DFT results

## InGaZnO4 (R3m), B substituting for Zn, 1 in 4
r2SCAN+rVV10 results
energy of substitution: 0.19 eV

## MgHfZn (P4/nmm), (100) face, 8.0 Å thick
GGA-PBEsol results
E_surf: 1.44 J m-2